DFT results

At the r2SCAN with HSE06 band edges level, N vacancy in SrSi7N10 (Pc) (site 2a at 0.63 0.13 0.3, in the growth that favours it most) (remark: further charges may be stable) shows a formation energy (charge +3, Fermi level at VBM) of -2.43 eV, a formation energy (charge +2, Fermi level at VBM) of -0.97 eV, a formation energy (charge +1, Fermi level at VBM) of 0.00 eV, a formation energy (charge 0, Fermi level at VBM) of 2.97 eV, a formation energy (charge -1, Fermi level at VBM) of 6.21 eV and a formation energy (charge -2, Fermi level at VBM) of 10.66 eV.

At the r2SCAN with HSE06 band edges level, the Pm_La defect in La2O6PdZn (P21/c) (in equilibrium with the competing phases the host would decompose into) shows a formation energy (charge 0, Fermi level at VBM) of 0.12 eV.

At the r2SCAN+rVV10 with HSE06 band edges level, the C_Sb defect in AlInSb2 (R3m) (Wyckoff position 3a at (0, 0, 0.62), chemical potentials most favourable to the defect) shows a formation energy (charge 0, Fermi level at VBM) of 2.52 eV and a formation energy (charge -1, Fermi level at VBM) of 2.54 eV.

At the r2SCAN with HSE06 band edges level, the V_K defect in KPt2S3 (R-3m) (growth conditions giving the lowest defect formation energy) (remark: further charges may be stable) shows a formation energy (charge 0, Fermi level at VBM) of 1.23 eV and a formation energy (charge -1, Fermi level at VBM) of 1.42 eV.

At the r2SCAN with HSE06 band edges level, the Pb_Bi defect in BiGaIr2S6 (P21/m) (growth conditions giving the lowest defect formation energy) shows a formation energy (charge 0, Fermi level at VBM) of 1.04 eV and a formation energy (charge -1, Fermi level at VBM) of 1.08 eV.

According to r2SCAN with HSE06 band edges, the C_P defect in PRhSb (P21/c) (growth conditions giving the lowest defect formation energy) has a formation energy (charge 0, Fermi level at VBM) of 3.75 eV and a formation energy (charge -1, Fermi level at VBM) of 3.76 eV.

At the r2SCAN with HSE06 band edges level, the F_Se defect in BeCu2Se4Si (I-42m) (growth conditions giving the lowest defect formation energy) shows a formation energy (charge +1, Fermi level at VBM) of 1.54 eV, a formation energy (charge -1, Fermi level at VBM) of 2.52 eV, a formation energy (charge -2, Fermi level at VBM) of 4.50 eV and a formation energy (charge -3, Fermi level at VBM) of 6.58 eV.

At the r2SCAN with HSE06 band edges level, the V_Ru defect in Ga2Ru (Fddd) (growth conditions giving the lowest defect formation energy) shows a formation energy (charge +2, Fermi level at VBM) of 1.88 eV.